Calculations on CaAs2O6 (P-31m) with an independent-particle absorption spectrum (r2SCAN, shifted to HSE06's gap) yield a refractive-index anisotropy at 589 nm of 0.057, a n at 589 nm of 1.83 and a calculated absorption onset relative to the band gap of 0.31 eV. When it is measured, the refractive index is 1.635 (at 589 nm, greatest principal value).